First-principles data

## Al2GaScN4 (Pm), external pressure of 16 GPa
r2SCAN meta-GGA results
largest Ga–ligand distance in the first coordination shell: 1.944 Å
(V − V0)/V0: -7.308 %

## Co3NiRu2Ta2 (C2/m)
r2SCAN meta-GGA results
E_form: -0.13 eV per atom

## AlAuO2 (Pna2_1)
HSE06 hybrid DFT results
atomic volume: 13.9 A^3/atom

## L12 Fe3Ge
DFT-LDA results
remark: without LO-TO splitting
highest optical phonon frequency at Γ: 289 cm⁻¹

## tungsten mononitride (Cm)
r2SCAN meta-GGA results
total EPC strength λ: 0.145
average distance an electron travels between collisions at 300 K: 17.75 nm

## ordered VS1.5Te0.5 (P3m1)
rVV10 results
N(E) within ~0.2 eV of EF: 0.612 states/eV per atom
spin polarization ratio near the Fermi energy: 38.13 %
Hill shear modulus: 17.08 GPa
Young's modulus E in the Hill approximation: 44.35 GPa
stiffness matrix element C11: 89.22 GPa
stiffness matrix element C12: 22.54 GPa

## W2Nb2CN3 (Pm)
optB88-vdW results
N(E) within ~0.2 eV of EF: 0.255 states/eV per atom

## In5GaP5As (P3m1), +1% biaxial strain in the (11-20) plane
r2SCAN meta-GGA results
out-of-plane strain normal to (11-20): -0.646 %

## SnCdCs2I6 (Fm-3m)
WC results
calculated direct band gap: 1.311 eV

## ordered Cs0.5K1.5S (P-4m2)
MACE-MPA-0 (machine-learned potential) results
compression modulus: 17 GPa

## CoW (Pmma)
r2SCAN meta-GGA results
largest W–ligand distance in the first coordination shell: 2.728 Å

## CaPdSiN (P4/nmm)
DFT-LDA results
remark: doubtful: the k-mesh, or the interpolation on it, may be too coarse
N(E) within ~0.2 eV of EF: 0.164 states/eV per atom

## φ-In2Ag, external pressure of 1 GPa
DFT (PBEsol) results
minimum optical phonon frequency ω_min at the Γ point (imaginary modes negative): 52.95 cm⁻¹

## PtCu2Nb (P4/mmm)
TM results
atomic volume: 14.1 A^3/atom

## zinc-blende cadmium selenide, (111) in-plane biaxial strain of -3%
DFT (PBEsol) results
elastic strain energy: 14.29 meV atom⁻¹
direction-averaged in-plane stress σip (positive for tension): -2.646 GPa

## Al2GaB2Sb5 (R3m)
HSE06 hybrid DFT results
calculated energy gap: 0.17 eV